Calculated properties

Ca4BiAs (space group No. 107), under an applied pressure of 0.5 GPa by GGA-PBE (remark: without LO-TO splitting) -> highest phonon wavenumber at q = 0 (without LO–TO splitting) 228 cm^-1